Computed values

DFT (r2SCAN) gives Ba₄Mg₂AgAuSn₄ (#44) a formation energy of -0.64 eV/atom. HSE12s predicts that OsAlO₄ (#14) has a net magnetic moment of 0.17 μB/atom.